Calculated properties

## Ge3≡Ge• dangling bond near the GeO2/Ge(111) interface, 0.8 Å into the Ge from interface 2
HISS results
remark: one site in one model; shallow levels aren't counted
stable charge with the Fermi level at the VBM of Ge: 0.00 e
stable charge with the Fermi level at the CBM of Ge: -1 e

## bare Cu(111), band of the C-C stretch of CH bonded to two C (mixed with the C-C stretch of CH bonded to two C and Cu; the 2nd highest in wavenumber of 3 such; one mode per cell) at the reacting site after the step aniline → NHPh* + H* (aniline dissociates at a bond to H), 0.9 nm² cell
PBEsol results
remark: not checked against measurements; the product may have lower forms
infrared intensity (per cell, field normal to the surface): 0.1 km/mol

## Si diffusion along the Σ13 (510)[001] symmetric tilt grain boundary in fcc Al
PBEsol results
remark: the same calculation in r2SCAN missed its lab check
activation energy including any defect formation (along [1-50]): 1.42 eV

## wurtzite AlN in P63mc, defect pair of Ga substituting for Al and Hf substituting for Al, in its lowest form at each charge
r2SCAN results
remark: its two charges lie on unlike sites or axes; not checked against measurements
transition level above valence band (0/-1): 4.46 eV
pressure coefficient of the transition level's height above the valence band (0/-1): 29 meV/GPa
pressure coefficient of the transition level's depth below the conduction band (0/-1): 13 meV/GPa